Calculated properties

crystal & case & theory & remark & result \\
\hline
germanium (100)-(2×1) surface, dimer dangling bonds each saturated by one H & reaction Ge-H* + Sn(NMe2)4 → Ge-Sn(NMe2)3* + HNMe2 (ligand exchange on a hydrogen-ended surface), 1.28 nm² surface cell & rev-vdW-DF2//r2SCAN+rVV10 & not checked against measurements & adsorption energy before reaction, E(adsorbed) − E(separated) -0.61 eV; reaction energy with both reactants and products at infinite separation -1.36 eV; reaction energy from separated reactants to adsorbed products, before desorption -1.56 eV; desorption energy of the gas-phase product 0.21 eV \\
clean Cu(110) surface & etch step HCl(g) → Cl (on 2 Cu) + H (on 3 Cu) (HCl breaking its H-Cl bond), 1.08 nm² surface cell & RPBE//r2SCAN+rVV10 & not checked against measurements & E$_{ads}$ of the reactant prior to reaction (more negative = stronger binding) 0.13 eV; reaction energy from the separated reactants to the product -0.97 eV \\
α-cristobalite SiO$_2$(101) terminated by 4.9 non-geminal single silanol groups per nm² & reaction O-SiMe2(NMe2)* + H2O → O-SiMe(NMe2)(OH)* + CH4 (co-reactant's ligand exchange; following O-H* + SiMe2(NMe2)2 → O-SiMe2(NMe2)* + HNMe2; the grafted Si is bonded to one O of the surface), 1.63 nm² surface cell & ωB97M-V//r2SCAN+rVV10 with a CCSD(T) cluster correction & not checked against measurements & adsorption energy before reaction, E(adsorbed) − E(separated) -0.69 eV; reaction energy with both reactants and products at infinite separation -1.12 eV; reaction energy from separated reactants to adsorbed products, before desorption -1.30 eV; desorption energy of the gas-phase product 0.18 eV \\
(100) surface of Si$_{0.5}$Ge$_{0.5}$ whose dimers each carry OH on silicon and H on germanium, on alternate sides of the row & etch step (*Ge)2(*GeH)Si(OH) + HCl(g) → (*Ge)2(*GeH)SiCl + H2O(g) (HCl replacing OH), Si center, neighbors before reaction O (1.66 Å), Ge (2.39 Å), Ge (2.39 Å) and Ge (2.46 Å), scission of the 1.66 Å bond, 1.22 nm² cell & HSE06-D3(BJ)//r2SCAN+rVV10 & not checked against measurements; one random arrangement of the alloy & E$_{ads}$ = E(surface + reactant) − E(surface) − E(reactant) -0.46 eV; E$_{rxn}$ (non-interacting products minus non-interacting reactants) -0.30 eV; reaction energy from separated reactants to adsorbed products -0.69 eV; desorption energy E$_{des}$ of the volatile product 0.39 eV \\
Si(100)-(2×1) slab fully H-capped at the dimers, one H per dimer atom & etch step (*Si)SiI3 + I(g) → *Si• + SiI4(g) (I• breaking the last Si-Si back bond; once the site has reacted with 2 HI), 1.18 nm² surface cell & rev-vdW-DF2//r2SCAN+rVV10 & not checked against measurements; other bonds change too; without the halogen atom's spin-orbit coupling & E$_{ads}$ of the reactant prior to reaction (more negative = stronger binding) -0.65 eV; energy of the separated products relative to the separated reactants -0.95 eV \\
β-Si$_3$N$_4$(0001) with 6.0 × 10^14 cm⁻² NH$_2$ and 6.0 × 10^14 cm⁻² NH & etch step (*N)2SiF2 + H2(g) → (*N)SiHF2 + *NH (H2 breaking the Si-N back bond; once the site has reacted with 1 HF; the site also has a dative bond to *NH2), 1.50 nm² surface cell & rev-vdW-DF2//r2SCAN+rVV10 & not checked against measurements & E$_{ads}$ of the reactant prior to reaction (more negative = stronger binding) -0.09 eV \\
bare α-Al2O3(0001) & ligand transfer O* + SiF4 → O-SiF3* + F*, which hands F to a top Al atom (originally bonded to 3 O), 1.37 nm² cell & rev-vdW-DF2//r2SCAN+rVV10 & not checked against measurements & E$_{ads}$ of the reactant prior to reaction (more negative = stronger binding) -2.01 eV; reaction energy from the separated reactants to the product -3.02 eV \\
fluorinated β-Ga$_2$O$_3$(010), θ(F) = 11.6 nm⁻² & ligand transfer F* + HCl → Cl* + HF, which hands Cl to a top Ga atom (originally bonded to 3 F and 2 O), 1.37 nm² surface cell & RPBE//r2SCAN+rVV10 & not checked against measurements; the surface is metastable, as it has a lower form & E$_{ads}$ of the reactant prior to reaction (more negative = stronger binding) -0.01 eV; energy of the separated products relative to the separated reactants -0.22 eV; reaction energy from the separated reactants to the adsorbed products, before desorption -0.71 eV; desorption energy of the volatile product 0.49 eV \\
otherwise H-covered GaN(0001), with one Si atom in the nearest like top site that isn't bonded to the site & reaction NH3(g) + CH3* → NH2* + CH4(g) (exchange with a surface group; the molecule's H atom bonds to the surface group's C atom, and the rest of the molecule stays on the surface) at a surface Ga atom, H on three top atoms in four, a neighbouring Ga bears H, 1.05 nm² cell & r2SCAN+rVV10 & not checked against measurements & adsorption energy before reaction, E(adsorbed) − E(separated) -1.96 eV; reaction energy with both reactants and products at infinite separation -0.68 eV; reaction energy from separated reactants to adsorbed products, before desorption -0.69 eV; desorption energy of the gas-phase product 0.01 eV \\
clean monoclinic HfO$_2$($\bar{1}$11) surface & ligand transfer O* + NbCl5 → O-NbCl4* + Cl*, which hands Cl to a top Hf atom (originally bonded to 6 O), 1.31 nm² surface cell & r2SCAN+rVV10 & not checked against measurements & E$_{ads}$ of the reactant prior to reaction (more negative = stronger binding) -3.42 eV; reaction energy from the separated reactants to the product -3.68 eV; energy of reaction at the most stable site found, referenced to the separated reactants -3.88 eV \\
hydroxylated monoclinic-phase ZrO$_2$ (001), bridging OH site density 7.5 per nm² & reaction O-H* + Zr(NEtMe)4 → O-Zr(NEtMe)3* + HNEtMe (first ligand exchange), 1.07 nm² surface cell & RPBE//r2SCAN+rVV10 & not checked against measurements & adsorption energy before reaction, E(adsorbed) − E(separated) 1.64 eV; reaction energy with both reactants and products at infinite separation 0.66 eV; E(separated products, best site found) − E(separated reactants) -0.08 eV; reaction energy from separated reactants to adsorbed products, before desorption 1.39 eV; desorption energy of the gas-phase product -0.73 eV \\
CaF2(111) & ligand transfer F* + Al(CH3)3 → CH3* + AlF(CH3)2, which hands CH3 to a top Ca atom (originally bonded to 7 F), 1.52 nm² cell & ωB97M-V//r2SCAN+rVV10 & not checked against measurements & E$_{ads}$ of the reactant prior to reaction (more negative = stronger binding) -1.50 eV \\
bare GaAs(110) surface & reaction Hf(NMe2)4 → Hf(NMe2)3* + NMe2* (dissociative adsorption), 1.35 nm² surface cell & r2SCAN+rVV10 & not checked against measurements & adsorption energy before reaction, E(adsorbed) − E(separated) -2.05 eV; reaction energy relative to the separated reactants -1.21 eV; reaction energy for the lowest-energy site found, from separated reactants to product -1.67 eV \\
amorphous InGaZnO$_4$ with 6.9 OH groups per square nanometer & reaction O-AlMeCl* + H2O → O-AlCl(OH)* + CH4 (co-reactant's ligand exchange; following O-H* + AlMe2Cl → O-AlMeCl* + CH4; the grafted Al is bonded to one O and one OH of the surface), 1.16 nm² surface cell & RPBE//r2SCAN+rVV10 & not checked against measurements; one patch of a glass that a learned potential made & adsorption energy before reaction, E(adsorbed) − E(separated) -0.27 eV \\
AlN(10$\bar{1}$0) fully covered by NH$_2$ on the top Al sites and H on the top N sites, one per site & reaction N-H* + Hf(NEtMe)4 → N-Hf(NEtMe)3* + HNEtMe (first ligand exchange), 0.93 nm² surface cell & rev-vdW-DF2//r2SCAN+rVV10 & not checked against measurements & adsorption energy before reaction, E(adsorbed) − E(separated) -0.97 eV; reaction energy with both reactants and products at infinite separation -0.53 eV; E(separated products, best site found) − E(separated reactants) -0.77 eV; reaction energy from separated reactants to adsorbed products, before desorption -0.57 eV; desorption energy of the gas-phase product 0.03 eV \\
clean GaN(10-10) & reaction AsH3(g) → AsH2* + H* (dissociative adsorption; AsH2 goes to the Ga atom and H to the N atom) at two bonded surface atoms (bare Ga and bare N), 1.32 nm² cell & ωB97M-V//r2SCAN+rVV10 & not checked against measurements & adsorption energy before reaction, E(adsorbed) − E(separated) -0.86 eV; reaction energy relative to the separated reactants -2.62 eV \\
clean Si(001)-(2×1) with a single substitutional Sb in the top layer, at the nearest equivalent site not directly bonded to the reaction site & reaction SiH3CH3(g) → SiH2CH3* + H* (dissociative adsorption) at the two atoms of one dimer (bare Si and bare Si), 2.36 nm² surface cell & HSE06-D3(BJ)//r2SCAN+rVV10 & not checked against measurements & adsorption energy before reaction, E(adsorbed) − E(separated) -0.66 eV; reaction energy relative to the separated reactants -2.54 eV \\
5-coordinated surface site of GaF$_3$ (01$\bar{1}$2) & ligand transfer F* + AlCl(CH3)2 → CH3* + AlFCl(CH3), which hands CH3 to a top Ga atom (originally bonded to 5 F), 2.01 nm² surface cell & HSE06-D3(BJ)//r2SCAN+rVV10 & not checked against measurements & E$_{ads}$ of the reactant prior to reaction (more negative = stronger binding) -2.21 eV; energy of the separated products relative to the separated reactants -0.35 eV; reaction energy from the separated reactants to the adsorbed products, before desorption -2.51 eV; desorption energy of the volatile product 2.16 eV \\
clean (10$\bar{1}$0) facet of wurtzite-structure ZnO & ligand transfer O* + Htfac → O-H* + tfac* (tfac = trifluoroacetylacetonate), which hands tfac to a top Zn atom (originally bonded to 3 O), 1.34 nm² surface cell & rev-vdW-DF2//r2SCAN+rVV10 & not checked against measurements & E$_{ads}$ of the reactant prior to reaction (more negative = stronger binding) -1.10 eV; reaction energy from the separated reactants to the product -1.73 eV; reaction energy (from the separated reactants to the product, in the surface's lowest form found) -2.06 eV \\